Computed values

Compound & Space group & Case & Functional & Remark & Result \\
\hline
brucite MgH2O2 & P-3m1 & +3% biaxial strain in the (0001) plane & r2SCAN+rVV10 & - & strain energy E_s 8.506 meV atom⁻¹; avg. in-plane stress (+ = tension) 6.088 GPa \\
TiSiO4 & #119 & under uniaxial strain of +2.4% in the [110] direction & r2SCAN & - & strain energy E_s 4.274 meV atom⁻¹; axial stress under uniaxial loading (tensile positive) 5.884 GPa \\
B2 MgAg & Pm-3m & +2.4% biaxial strain in the (110) plane & r2SCAN & doubtful & strain energy E_s 8.288 meV atom⁻¹ \\
cubic LiI & - & under uniaxial strain of -2% in the [001] direction & PBE & - & strain energy E_s 1.045 meV atom⁻¹; axial stress under uniaxial loading (tensile positive) -0.623 GPa \\